According to r²SCAN, a Zn atom (neighbours O at 1.91, 1.97 and 1.99 Å; nearest metal In at 3.00 Å; 1.96 Å from the defect) at an O vacancy holding one H (charge 0; as H on metal; the missing O was bonded to 1 In, 1 Ga and 1 Zn; nearest metals In at 1.8 Å, Zn at 2.0 Å, Ga at 2.3 Å, In at 3.7 Å and Zn at 4.1 Å) in amorphous InGaZnO4 of low density (4.75 g/cm³) (remark: a learned potential made the glass; this form is never the stable one in HSE06) has a site-projected s spin magnetisation (PAW sphere) of 0.018 electrons, a spin-up minus spin-down p occupancy of the atom's PAW sphere of 0.025 electrons and a net spin of d character in the atom's projector augmented-wave sphere of 0.009 electrons.